When AgBSi [P63/mmc] is calculated with r2SCAN, the density of states within about 0.2 eV of the Fermi level is 0.141 states/eV per atom.
When MnCoAl₂ [P4/mmm] ((110)-plane biaxial strain: +2.4%, cell clamped out of plane) is calculated with PBEsol, the magnetic moment is 0.39 μB per atom.
When Si₃CGe₂ [P3m1] (-0.5% equibiaxial strain in (101̄0)) is calculated with GFN1-xTB (tight binding), the volume is 20.0 Å³ per atom.
We ran r2SCAN on ordered VSnS₃.₅Se₀.₅ [P3m1] (remark: doubtful: it includes the strain energy of another functional's geometry) and found that its formation energy is -0.68 eV per atom.
When Zr₂NbCN₂ [Cm] (Cm-type order, 44% pairs of dissimilar atoms) is calculated with LDA (remark: doubtful: it includes the strain energy of another functional's geometry), the energy relative to the Pm order is -6.681 meV/atom.
We ran r2SCAN+D4 on Al4BiAs2Sb [R3m] and found that its electron effective mass is 0.10 electron masses.
When Al₂PbSnO₆ [P4/mmm] is calculated with r2SCAN, the density of states within about 0.2 eV of the Fermi level is 0.321 states/eV per atom.
We ran HSE06@PBE on Sn3GeSi2N8 [C2] and found that its calculated smallest direct gap is 2.259 eV.
When a sheet of Cr₄S₃OBr₄ (in-plane strain: +2%, biaxial) is calculated with r2SCAN, the magnetic moment is 1.00 μB per atom.
When ordered PtS₀.₅Se₁.₅ [C2/m] is calculated with optB88-vdW (remark: doubtful: it relaxed to a cell whose proportions differ from the given one's by over 8%), the volume is 21.4 Å³ per atom.
When Si3GeSn2 [Imm2] (+2% biaxial strain in the (001) plane, other dimensions held) is calculated with PBE (remark: doubtful), the density of states within about 0.2 eV of the Fermi level is 0.088 states/eV per atom.
When a sheet of V₂O₅ is calculated with HSEsol, the electron affinity is 7.00 eV.